Calculated properties

With r²SCAN+rVV10, we obtain for P-3m1 SnS2(0001) on R3m MoS2(0001) an ideal work of separation of 0.27 J/m2, a minimum interfacial distance of 3.45 angstrom and an interface dipole Δ of -0.05 eV.

With r²SCAN+rVV10, we obtain for Sb(0001) on top of rutile-type GeO2(110) (remark: this method failed a lab check: a work of adhesion's change between two substrates) an ideal work of separation of 0.44 J/m2, a work of adhesion (lesser of the work of separation and twice the metal surface energy) of 0.44 J/m2 and a contact angle θ of 63 degrees.

With r²SCAN+rVV10, we obtain for cubic ScNiBi(110) on top of orthorhombic KO(010) an ideal work of separation of 0.61 J/m2, a minimum interfacial distance of 2.00 angstrom and an interface dipole Δ of 3.33 eV.

With r²SCAN+rVV10, we obtain for cubic SrPd2(110) on top of cubic CoSi(110) an ideal work of separation of 2.92 J/m2, a minimum interfacial distance of 2.25 angstrom and a CPD of -1.22 eV.

With r²SCAN+rVV10, we obtain for Ag(001) on Sn-ended Zr2SnC(0001) (211 MAX structure) an ideal work of separation of 2.15 J/m2, a work of adhesion (lesser of the work of separation and twice the metal surface energy) of 2.15 J/m2, a contact angle θ of 49 degrees and an interfacial distance of 2.32 angstrom.

With r²SCAN+rVV10, we obtain for cubic ZrRh3(100) on top of tetragonal HfO2(001) (remark: this method failed a lab check: work of separation) an ideal work of separation of 2.24 J/m2.

With r²SCAN+rVV10, we obtain for R-3m LiPb(01-12) on Ia-3 Dy2O3(110) (remark: this method failed a lab check: work of separation) an ideal work of separation of 1.06 J/m2.

Calculations on SiC(110) (F-43m) on top of rhombohedral BaSnF6(11-20) with r²SCAN+rVV10 yield an ideal work of separation of 1.78 J/m2, a minimum interfacial distance of 1.63 angstrom and an interface dipole Δ of 1.00 eV.

With r²SCAN+rVV10, we obtain for I41/amd YSi2(001) on C2/c Cu6Sn5(001) an ideal work of separation of 1.99 J/m2, a minimum interfacial distance of 2.28 angstrom and a CPD of 0.09 eV.

With r²SCAN+rVV10, we obtain for cubic BAs(110) on top of tetragonal SrO2(001) an ideal work of separation of 0.33 J/m2, a minimum interfacial distance of 2.90 angstrom and an interface dipole Δ of 0.32 eV.

With r²SCAN+rVV10, we obtain for orthorhombic W2C(010) on top of orthorhombic Fe3C(010) an ideal work of separation of 5.43 J/m2, a minimum interfacial distance of 1.94 angstrom and a CPD of 0.15 eV.

With r²SCAN+rVV10, we obtain for Al3Sc(111) on top of Sr-terminated SrVO3(001) (remark: this method failed its lab check) an ideal work of separation of 0.99 J/m2, a work of adhesion (lesser of the work of separation and twice the metal surface energy) of 0.99 J/m2 and a contact angle θ of 110 degrees.

Calculations on P21/m Y2S3(10-1) on Pnma SrCaSi(001) with r²SCAN+rVV10 yield an ideal work of separation of 0.97 J/m2, a minimum interfacial distance of 2.31 angstrom and an interface dipole Δ of 1.79 eV.

With r²SCAN+rVV10, we obtain for I-42d CuAlS2(110) on I-42m Ag2ZnSnS4(001) an ideal work of separation of 0.37 J/m2, a minimum interfacial distance of 2.33 angstrom and an interface dipole Δ of 0.21 eV.

With r²SCAN+rVV10, we obtain for tetragonal Ba2SnO4(001) on top of tetragonal InGaAs2(001) [zincblende (100)] an ideal work of separation of 1.00 J/m2, a minimum interfacial distance of 1.92 angstrom and an interface dipole Δ of -3.00 eV.

Calculations on I-42d AgAlTe2(110) on I-42d AgGaTe2(110) with r²SCAN+rVV10 yield a work of separation W_sep of 0.84 J/m2, a minimum distance across the interface of 2.62 angstrom and an interface dipole Δ of 0.03 eV.